Computed values

Task: estimate the rev-vdW-DF2 result for B3N2Sb in C2/m, No. 12.
Answer: avg. NN distance at the Sb site (3 neighbors) 2.482 Å